Computed values

crystal & space group & system & method & remark & E$_{vac}$ − E$_{CBM}$ [eV] \\
\hline
RaI$_{4}$ & P-1 & (100) surface, film 11.6 angstroms in thickness & HSE06 hybrid DFT & - & 3.8 \\
CsRbAuCl & R3m & (11-20) surface, 12.0 Å film & DFT (PBEsol) & - & 1.9 \\
CsNaMgO2 & C2/c & (110) surface, 10.0 Å film & SCAN+rVV10 & - & 0.5 \\
ZrTi3Se8 & R-3m & sheet, 1 layer & HSE06+D3(BJ) & doubtful & 5.2 \\
MgTl$_{2}$SiTe$_{4}$ & I-42m & (100) surface, film 4.2 angstroms in thickness & TM & - & 4.3 \\
CaTiN2 & Pmmn & (100) surface, 3.6 Å film & optB88-vdW & - & 1.9 \\
Hf4ZrSe10 & C2/m & sheet, 2 layers & HSE06+D3 & - & 4.9 \\
UPO$_{4}$Cl & Cmcm & (001) surface, film 3.5 angstroms in thickness & DFT (PBEsol) & - & 4.8 \\
SnWMoS$_{6}$ & - & two-dimensional (2D) nanosheet & HSE06 hybrid DFT & - & 5.3 \\
baddeleyite-type TaNO & - & (100) surface, film 9.8 angstroms in thickness & HSEsol & - & 5.0 \\
InAl2AsSb2 & Imm2 & (010) surface, 19.4 Å film & WC & - & 4.1 \\
RbHoS$_{2}$ & R-3m & (11-20) surface, film 4.0 angstroms in thickness & DFT (PBEsol) & not the ground state & 4.2 \\